DFT results

According to PBEsol, neutral interstitial N (N$_\text{i}$) in rhombohedral Hf$_2$V$_3$Co (#166) (supercell of 24 atoms) has a D(E) averaged from about 0.4 eV below to about 0.4 eV above E$_F$ of 1.004 states/eV per atom.

According to HSE06, a substitutional Zn impurity at the Cu site (Zn$_\text{Cu}$) (7-fold site) in trigonal YCu$_3$P$_2$ (#164) (3.7% Zn doping) has a D(E) averaged from about 0.4 eV below to about 0.4 eV above E$_F$ of 0.095 states/eV per atom.

At the LDA level, a neutral Sn vacancy (V$_\text{Sn}$) in trigonal SnGe$_5$ (#164) (supercell of 36 atoms) shows a D(E) averaged from about 0.4 eV below to about 0.4 eV above E$_F$ of 0.189 states/eV per atom.

At the HSE06 level, a substitutional Sn impurity at the In site (Sn$_\text{In}$) (site 4 of 6) in triclinic Au$_5$Ag$_2$In$_6$Sb$_2$ (#1) (1/12 substitution) shows a D(E) averaged from about 0.4 eV below to about 0.4 eV above E$_F$ of 0.279 states/eV per atom.

According to r2SCAN+SOC, monoclinic ZrCu$_5$Al$_7$ (#5) has a D(E) averaged from about 0.4 eV below to about 0.4 eV above E$_F$ of 0.244 states/eV per atom.

According to LDA, cubic Fe$_{12}$PtPd$_3$ (#229) has a D(E) averaged from about 0.4 eV below to about 0.4 eV above E$_F$ of 1.514 states/eV per atom, a DOS spin polarization near E$_F$ of -10.25 % and a largest single-site spin moment (m$_{max}$) of 2.466 Bohr magnetons.

At the HSEsol level, monoclinic ordered Zr$_{0.5}$Ti$_{0.5}$Se$_{0.5}$Te$_{1.5}$ (#6) (remark: doubtful: the average over energy may be far from the value at the Fermi level itself, and can even change the other way) shows a D(E) averaged from about 0.4 eV below to about 0.4 eV above E$_F$ of 0.229 states/eV per atom.

At the HSE06 level, a neutral Sn interstitial (Sn$_\text{i}$) in cubic K$_2$TaSnO$_6$ (#225) (supercell of 30 atoms) shows a D(E) averaged from about 0.4 eV below to about 0.4 eV above E$_F$ of 0.085 states/eV per atom.

According to PBEsol, neutral interstitial B (B$_\text{i}$) in tetragonal SrPd$_4$Si$_2$ (#136) (supercell of 28 atoms) has a D(E) averaged from about 0.4 eV below to about 0.4 eV above E$_F$ of 0.447 states/eV per atom.

According to r2SCAN, a neutral Se interstitial (Se$_\text{i}$) in monoclinic Sc$_6$BSe$_5$ (#12) (supercell of 36 atoms) has a D(E) averaged from about 0.4 eV below to about 0.4 eV above E$_F$ of 0.390 states/eV per atom.

At the r2SCAN level, a substitutional Ga impurity at the Ge site (Ga$_\text{Ge}$) in hexagonal LaRh$_6$Ge$_3$As (#187) (1/9 substitution) shows a D(E) averaged from about 0.4 eV below to about 0.4 eV above E$_F$ of 0.379 states/eV per atom.

At the r2SCAN+SOC level, a neutral Ge-on-Y antisite in YGe (C2/c) (32-atom cell) shows a D(E) averaged from about 0.4 eV below to about 0.4 eV above E$_F$ of 0.507 states/eV per atom.

According to r2SCAN, a substitutional Ge impurity at the In site (Ge$_\text{In}$) (next to 12 Cu, 1 In and 3 Mg) in monoclinic MgCu$_8$In$_3$ (#8) (1/9 substitution) has a D(E) averaged from about 0.4 eV below to about 0.4 eV above E$_F$ of 0.315 states/eV per atom.

At the PBEsol level, trigonal Ba$_3$NbFe$_2$O$_9$ (#164) shows a D(E) averaged from about 0.4 eV below to about 0.4 eV above E$_F$ of 0.233 states/eV per atom, a DOS spin polarization near E$_F$ of -46.71 %, a Hill shear modulus of 90.20 GPa, an E$_{VRH}$ of 227.8 GPa, an elastic stiffness coefficient c$_{11}$ of 293.8 GPa and an elastic stiffness coefficient c$_{12}$ of 100.8 GPa.

According to r2SCAN+rVV10, LaYTe2O2 (Aea2) has a D(E) averaged from about 0.4 eV below to about 0.4 eV above E$_F$ of 0.190 states/eV per atom.

According to HISS, tetragonal Sr$_2$Pt$_3$PdSi$_4$ (#115) has a D(E) averaged from about 0.4 eV below to about 0.4 eV above E$_F$ of 0.359 states/eV per atom.

At the PBEsol level, tetragonal Cd$_2$OTe (#122) shows a D(E) averaged from about 0.4 eV below to about 0.4 eV above E$_F$ of 0.214 states/eV per atom.

According to r2SCAN+SOC, a substitutional In impurity at the Sn site (In$_\text{Sn}$) (site 2 of 4) in orthorhombic SnGe$_2$ (#25) (1/8 substitution) has a D(E) averaged from about 0.4 eV below to about 0.4 eV above E$_F$ of 0.093 states/eV per atom.

According to optB88-vdW, Cl substituting for S in TiS (P63/mmc) (1 in 18) has a D(E) averaged from about 0.4 eV below to about 0.4 eV above E$_F$ of 0.674 states/eV per atom.

At the WC level, a substitutional Au impurity at the Ag site (Au$_\text{Ag}$) in cubic AgSnBi (#216) (25% Au doping) (remark: doubtful) shows a D(E) averaged from about 0.4 eV below to about 0.4 eV above E$_F$ of 0.355 states/eV per atom.

According to r2SCAN, a substitutional Cu impurity at the Ge site (Cu$_\text{Ge}$) in orthorhombic Ba$_5$SnGe$_2$ (#69) (1/8 substitution) has a D(E) averaged from about 0.4 eV below to about 0.4 eV above E$_F$ of 0.450 states/eV per atom, a DOS spin polarization near E$_F$ of 17.11 % and a largest single-site spin moment (m$_{max}$) of 0.034 Bohr magnetons.

At the HSE06 level, neutral antisite Pd on the W sublattice (Pd$_\text{W}$) in orthorhombic WPd$_2$ (#71) (supercell of 27 atoms) shows a D(E) averaged from about 0.4 eV below to about 0.4 eV above E$_F$ of 0.488 states/eV per atom.

According to r2SCAN+SOC, Ir14PtAl3 (Pm) (close pair) has a D(E) averaged from about 0.4 eV below to about 0.4 eV above E$_F$ of 0.805 states/eV per atom.

At the rMS-RPBEl level, a neutral Sn vacancy (V$_\text{Sn}$) (next to 3 Au and 3 Cu) in trigonal CoAu$_2$CuSn$_4$ (#156) (supercell of 32 atoms) shows a D(E) averaged from about 0.4 eV below to about 0.4 eV above E$_F$ of 0.527 states/eV per atom.